First-principles data

tetragonal HgAl2S4(100) (space group I-4, #82), slab: large by the study of adsorption in HSE06+D4 (starting from r2SCAN+rVV10's structures) → energy of adsorption of CO from the D4-corrected HSE06 hybrid functional -0.82 eV
tetragonal MgTi3C2N2 (space group P4/mmm, #123) by DFT (r2SCAN) → heat of formation -1.2 eV per atom